First-principles data

| formula | symmetry | case | method | remark | surface energy [J/m2] |
|---|---|---|---|---|---|
| Ga$_{4}$Au$_{2}$Sr$_{3}$ | C2/m | (010)-oriented surface, d$_{slab}$ = 4.5 Å | HSEsol | doubtful: it includes the strain energy of another functional's geometry | 0.87 |
| MgBi2O6 | P42/mnm | (001) surface, 19.6 Å film | PBEsol+D3(BJ) | - | 2.04 |
| SnPbSe$_{2}$ | P4/nmm | (001)-oriented surface, d$_{slab}$ = 12.1 Å | DFT-LDA | doubtful: it includes the strain energy of another functional's geometry | 0.29 |
| Ca2Pt2Pd2P3 | I-4m2 | (100) surface, 8.2 Å film | r²SCAN | doubtful: it includes the strain energy of another functional's geometry | 1.35 |
| Na$_{2}$CsH$_{2}$F | Immm | (010)-oriented surface, d$_{slab}$ = 6.9 Å | r²SCAN+rVV10 | - | 0.32 |
| Ta2Ru3Al | P4/mmm | (101) surface, 8.8 Å film | HSE | doubtful: it includes the strain energy of another functional's geometry | 3.06 |
| Y$_{2}$PTe | P6$_{3}$/mmc | (11$\bar{2}$0)-oriented surface, d$_{slab}$ = 8.1 Å | GGA-PBEsol | - | 1.23 |
| Zr$_{6}$SiSb$_{2}$ | P$\bar{6}$2m | (10$\bar{1}$0)-oriented surface, d$_{slab}$ = 13.0 Å | r²SCAN | - | 1.54 |
| Sn$_{3}$NiPd$_{2}$La$_{3}$ | P$\bar{6}$2m | (10$\bar{1}$0)-oriented surface, d$_{slab}$ = 13.1 Å | r²SCAN+rVV10 | - | 1.31 |
| Ag$_{2}$MgTeSe$_{4}$ | Imma | (110)-oriented surface, d$_{slab}$ = 13.9 Å | HSE | doubtful: it includes the strain energy of another functional's geometry | 0.24 |
| Mo$_{3}$Nb$_{2}$Si$_{10}$ | Fmmm | (001)-oriented surface, d$_{slab}$ = 11.4 Å | optB88-vdW | doubtful: it includes the strain energy of another functional's geometry | 2.13 |
| heterogenite-3R (HCoO$_{2}$) | - | (11$\bar{2}$0)-oriented surface, d$_{slab}$ = 11.4 Å | HISS | doubtful: it includes the strain energy of another functional's geometry | 1.74 |
| AlZnCuNi | P4mm | (110)-oriented surface, d$_{slab}$ = 6.1 Å | r²SCAN | - | 1.53 |
| Zn$_{2}$Ni$_{6}$Ge | P$\bar{6}$2m | (10$\bar{1}$0)-oriented surface, d$_{slab}$ = 5.9 Å | r²SCAN | - | 1.94 |
| fluorite-type Sn$_{2}$Pt | Fm$\bar{3}$m | (110)-oriented surface, d$_{slab}$ = 6.8 Å | GGA-PBEsol | - | 0.80 |
| InCuAgSc | F$\bar{4}$3m | (110)-oriented surface, d$_{slab}$ = 9.2 Å | r²SCAN | - | 1.27 |